First-principles data

At the PET-MAD-S 1.6 (machine-learned potential) level, silicon on the gallium site (SiGa) in tetragonal SrCuGa₂Al (I-4m2) (1 of 10 replaced) shows a substitution energy of 0.0 eV. According to DFT (LDA), lead on the indium site (PbIn) (6-fold site) in trigonal Pd₂In₃ (P-3m1) (1 of 18 replaced) (remark: doubtful: it includes the strain energy of another functional's geometry) has a substitution energy of 0.9 eV. According to DFT (LDA), germanium on the gallium site (GeGa) in tetragonal AgCd₂GaSe₄ (I-42m) (1 of 5 replaced) (remark: doubtful: it includes the strain energy of another functional's geometry) has a substitution energy of 1.5 eV. At the DFT (LDA) level, titanium on the indium site (TiIn) (site 1 of 4) in rhombohedral In₄Al₃PAs₆ (R3m) (1 of 12 replaced) (remark: doubtful: it includes the strain energy of another functional's geometry) shows a substitution energy of 0.3 eV. At the DFT-r2SCAN level, platinum on the palladium site (Pt_{Pd}) in tetragonal Nb₆VPd (I4/mmm) (1 of 4 replaced) shows a substitution energy of -1.1 eV. According to DFT (LDA), gallium on the silicon site (GaSi) in orthorhombic ZrCoSi (Pnma) (1 of 8 replaced) (remark: doubtful: it includes the strain energy of another functional's geometry) has a substitution energy of 1.1 eV. At the DFT-PBEsol level, phosphorus on the oxygen site (PO) in tetragonal ScOF (P4₁2₁2) (1 of 16 replaced) shows a substitution energy of 7.6 eV. At the SevenNet-l3i5 (machine-learned potential) level, Sr substituting for La in monoclinic LaTaO4 (P21/c) (1 in 4) shows a substitution energy of 3.5 eV. At the DFT-HSE06 level, calcium on the strontium site (CaSr) in monoclinic SrPtPd₂As (C2/m) (1 of 6 replaced) shows a substitution energy of 0.0 eV. According to PET-OMat-S (machine-learned potential), gallium on the aluminum site (GaAl) (site 1 of 2) in tetragonal TiNbAl₂ (I-4m2) (1 of 18 replaced) has a substitution energy of 0.0 eV. According to DFT-HSE06, As substituting for O (next to 2 Sc and 1 Ta) in wolframite-type ScTaO4 (P2/c) (1 in 16) has a substitution energy of 8.3 eV. At the DFT-HSE06 level, Sn substituting for Al in SrAl2S4 (Cccm) (1 in 12) (remark: doubtful: it includes the strain energy of another functional's geometry) shows a substitution energy of 3.4 eV. According to SevenNet-l3i5 (machine-learned potential), boron on the nitrogen site (BN) (site 1 of 5) in trigonal Cr₂TiW₂N₅ (P3m1) (1 of 20 replaced) has a substitution energy of 0.7 eV. According to DFT-PBEsol, iron on the nickel site (FeNi) in rhombohedral NiB₂SiO₆ (R-3) (1 of 7 replaced) has a substitution energy of -0.3 eV. According to HSE06+D3(BJ), potassium on the rubidium site in RbNbOBr4 (C2) (1 in 4) has a substitution energy of 0.1 eV. At the DFT-HSE06 level, S substituting for As (next to 4 In) in In7GaP4As4 (Pmm2) (1 in 8) (remark: doubtful: it includes the strain energy of another functional's geometry) shows a substitution energy of 0.5 eV. At the PET-OMat-S (machine-learned potential) level, germanium on the antimony site (GeSb) (site 4 of 6) in monoclinic In₂GaAl₃Sb₆ (Pm) (1 of 24 replaced) shows a substitution energy of 0.4 eV. According to DFT-HSE06, indium on the palladium site (InPd) in tetragonal CaPdAl₆ (P4/mmm) (1 of 4 replaced) (remark: doubtful: it includes the strain energy of another functional's geometry) has a substitution energy of 3.2 eV. At the DFT-r2SCAN level, copper on the zinc site (CuZn) in rhombohedral Sr₃CoZnO₆ (R-3c) (1 of 4 replaced) (remark: doubtful: the cells may differ in a second way, such as a distortion that only some of them made, so their differences needn't come from the stated change) shows a substitution energy of 1.1 eV. At the r2SCAN+D3(BJ) level, Ba substituting for Rb in Rb2CdSnCl6 (R-3) (1 in 8) (remark: doubtful) shows a substitution energy of -0.7 eV. According to DFT-PBEsol, Ca substituting for Ni in NiO (R-3m) (1 in 14) has a substitution energy of -4.6 eV. According to DFT (LDA), tin on the indium site (SnIn) in orthorhombic ordered In₀.₅Ga₀.₅Sb (Pmc2₁) (1 of 8 replaced) (remark: doubtful: it includes the strain energy of another functional's geometry) has a substitution energy of 0.6 eV. At the DFT-r2SCAN level, molybdenum on the platinum site (MoPt) in orthorhombic PtSi (Pnma) (1 of 16 replaced) shows a substitution energy of 0.7 eV. At the r2SCAN+D3(BJ) level, aluminum on the platinum site (AlPt) (next to 6 S) in trigonal Sn₂Pt₂S₅Se₃ (P3m1) (1 of 6 replaced) shows a substitution energy of -1.4 eV. At the r2SCAN+SOC level, antimony on the silicon site (SbSi) in tetragonal ordered Si₀.₅Ge₀.₅ (P4₁22) (1 of 32 replaced) (remark: doubtful) shows a substitution energy of 1.0 eV. At the DFT-PBEsol level, iron on the manganese site (FeMn) in tetragonal RbK₂Mn₂F₇ (I4/mmm) (1 of 4 replaced) (remark: not the ground state) shows a substitution energy of 1.3 eV. According to r2SCAN+SOC, gallium on the aluminum site (GaAl) (9-fold site) in orthorhombic PdAl₃ (Pnma) (1 of 24 replaced) (remark: doubtful: it includes the strain energy of another functional's geometry) has a substitution energy of 0.2 eV. According to DFT-HSE06, Sn substituting for In (site 2 of 2) in In3AlP2As2 (Amm2) (1 in 12) (remark: doubtful: it includes the strain energy of another functional's geometry) has a substitution energy of 1.5 eV. At the DFT-PBEsol level, bromine on the chlorine site (BrCl) (next to 5 Ag and 1 Na) in tetragonal NaAg₂Cl₃ (I4/mmm) (1 of 15 replaced) shows a substitution energy of 0.1 eV. At the AM05 level, gold on the nickel site (AuNi) in rhombohedral HfCoNiSi₃ (R3m) (1 of 4 replaced) (remark: doubtful: it includes the strain energy of another functional's geometry) shows a substitution energy of 0.8 eV. At the DFT-PBEsol level, molybdenum on the hafnium site (MoHf) (site 2 of 2) in rhombohedral Hf₂Zr₂WC₅ (R3m) (1 of 6 replaced) (remark: doubtful: the cells may differ in a second way, such as a distortion that only some of them made, so their differences needn't come from the stated change) shows a substitution energy of 1.9 eV. According to DFT-r2SCAN, zirconium on the scandium site (ZrSc) (10-fold site) in tetragonal Sc₂RuZn₄ (P4/nmm) (1 of 8 replaced) has a substitution energy of 0.3 eV.